First-principles data

Within ωB97M-V/SMD//B3LYP-D4, the reaction in which aqueous peracetic acid oxidizes the germanium–hydrogen bond of the Ge(SiH3)2F-H cluster model for SiGe (3 further explicit waters, etchant at 1 mol/L, multistep oxidation) (remark: this method missed its lab check; B3LYP-D4 and ωB97M-V disagree, so the saddle may be misplaced; probably too high, as this functional overestimates saddles with a long O-O bond; ωB97M-V's barriers for Ge and SiGe are far above those from measured etch rates) is found to have a gas-phase electronic energy term in the Gibbs free energy barrier ΔG‡ at 25 °C of 74.0 kJ mol⁻¹, a ΔΔG‡_solv (continuum model, 25 °C) of 2.7 kJ mol⁻¹, a contribution of the zero-point energy change to the free energy of activation at 25 °C of -1.9 kJ mol⁻¹, a thermal enthalpy contribution to ΔG‡ at 25 °C of 2.4 kJ mol⁻¹ and a ΔG‡ − ΔH‡ at 25 °C (entropic term, −TΔS‡) of 48.4 kJ mol⁻¹. Within DFT (r2SCAN), Nb-substituted orthorhombic Pca2_1 Hf0.5Zr0.5O2 (Nb on 12.5% of cation sites) compensated by vacancies on 3.12% of cation sites (stress-free, one quasi-random Zr14Hf13Nb4O64 cell, uniform polarization reversal with oxygen crossing the cation planes, through Pbcm) (remark: not checked against measurements) is found to have a switching barrier Eb of 158.6 meV per formula unit, an energy of the polarization-reversed state with respect to the starting state, for a fixed dopant arrangement of 1.5 meV per formula unit and a spontaneous polarisation along c, taken as half the switched charge of 69.4 μC/cm².